Simulation summary

CaTi2SnO6 (Pmn21), gap: G0W0, wavelength: 633, thickness: 500 / r2SCAN with independent particles and G0W0's gap, at 633 nm / n at 633 nm (for ħω < direct E_g) 2.41 / optical birefringence at λ = 633 nm (provided ħω is below the direct bandgap) 0.155